Calculations on NV⁻ in 3C-SiC with side C+C+C at (−2, −2, +1)% strain with ΔSCF r²SCAN with Berry-phase dipoles yield a Stark dipole along z of -0.467 D.